First-principles data

PBEsol run on CoNiCu [I4mm], +1% uniaxial strain along [110], other dimensions held finished: magnetization M = 0.74 Bohr magnetons per atom